DFT results

Ho₂OCl₃ [C2/m, No. 12]
functional: r2SCAN+rVV10
bulk modulus: 45 GPa